[LAK on r2SCAN geometries] amorphous InGaZnO4, O atom (bonded to 1 Ga and 3 Zn at 1.85 to 2.13 Å), defect-free, quenched sample 6 (remark: such values missed their lab check; a learned potential made the glass): oxygen-17 quadrupolar coupling C_Q = -2.56 MHz